Compound, System, Functional, Integrated spin magnetization in the atom's Voronoi volume [electrons]
4H-SiC, "complex of Mg at the Si position and a Si antisite on the C site, 4H polytype, charge -1, spin 1/2, on the quasi-cubic site of C and the quasi-cubic site of Si, about C3v symmetry, nucleus: Si with 3 Si at 2.17 Å and 1 Mg at 2.40 Å, part of the defect and with the most spin", DD-PBE0 on HSE06 geometries, 0.428